Calculated properties

MgCo<sub>3</sub>O<sub>4</sub> (#10), -1.2% uniaxial strain along [010] by PET-OMat-S (machine-learned potential) (remark: doubtful) → average volume per atom 9.8 Å³/atom